First-principles data

According to DD-r2SCAN, a defect pair of a Mg dopant on a Hf site and an O vacancy defect ($\mathrm{Mg_{Hf}}$–$\mathrm{Vac_{O}}$) in ordered Hf$_{0.5}$Zr$_{0.5}$O$_2$ (Pc) (at an O site coordinated by 2 Hf and 1 Zr (mean distance 2.11 Å), magnetic moment 1 μB in charge state +1 and 0 μB in charge state 0) (remark: one charge is never the lowest (negative U); such values missed their lab check) has an effective vibrational energy ħΩ of the charge +1 state along the +1/0 configuration coordinate of 34 meV, a ΔE$_{rel}$ at q = 0, initial geometry q = +1 of 1.47 eV, a Huang-Rhys parameter for charge state 0, from the relaxed geometry of charge state +1 of 35, an effective vibrational energy ħΩ of the charge 0 state along the +1/0 configuration coordinate of 38 meV and a 0 K emission peak width (FWHM) for capture of a CBM electron by the +1 charge state of 0.59 eV. At the ωB97M-V/SMD//B3LYP-D4 level, the aqueous cleavage of the Si-N bond of SiF3-NHSiH3 (a cluster model of silicon nitride) by H3PO4 (no further explicit waters, etchant at 1 mol/L, associative path) (remark: this method missed its lab check; ωB97M-V's Si-N barriers are far below those from measured etch rates) shows a gas-phase electronic energy component of the Gibbs free energy of activation at 25 °C of 32.2 kJ/mol, an implicit-solvent correction to the activation free energy at 25 °C of 17.0 kJ/mol, a zero-point vibrational energy (ZPVE) contribution to the Gibbs energy of activation at 25 °C of -9.7 kJ/mol, a thermal correction to ΔH‡ at 25 °C (ZPE not included) of 2.3 kJ/mol and a ΔG‡ − ΔH‡ at 25 °C (entropic term, −TΔS‡) of -5.9 kJ/mol. According to rev-vdW-DF2//r2SCAN+rVV10, the ligand transfer O* + TiF4 → O-TiF3* + F*, which hands F to a top Zn atom (originally bonded to 3 O) on bare wurtzite ZnO(10-10) (1.34 nm² cell) (remark: not checked against measurements; a higher saddle may lie on the way; includes a rearrangement of the surface; the ligand ends on another atom; the saddle may be that of another motion) has a reverse activation energy of 0.83 eV. According to rev-vdW-DF2, Si-terminated C49-TiSi$_2$(021) with one Ti atom 4.2 Å below the surface replaced by In (axes labelled so that a < c < b) (remark: the real surface would probably be partly covered by its own adatoms) has an In height above the topmost atoms of the clean surface of -3.98 Å, an off-site displacement of In of 0.20 Å, a shortest d(In–Si) of 2.65 Å, a shortest d(In–Ti) of 3.13 Å, a Bader charge on In of 0.50 e and a maximum atomic displacement d$_{max}$ in the host of 0.22 Å.